Simulation summary

A surface Hf atom (bonded to 3 O and 2 F, and to F of the adsorbate; 1.2 Å below the adsorbate-free surface's top heavy atom) beside reacted NF3 (split into NO (with O from the slab, with no bond to the surface) and 3 × F (on Hf)) on fluorinated monoclinic HfO2(001), with 7.6 bridging F per nm² (coverage 0.95 per nm²) was studied in r2SCAN ΔSCF on r2SCAN+rVV10 geometries (remark: its lab check passed, but had no case like this; one of several forms of this termination; the surface is metastable, as it has a lower form; other products may be lower; less sure for a transition metal in a compound), where its Hf 4f7/2 BE shift from the substrate signal equals 1.01 eV, its Hf 4f7/2 initial-state shift vs. the substrate line equals 0.60 eV and its Hf 4f7/2 core-level shift from the substrate line (final-state part only) equals 0.41 eV.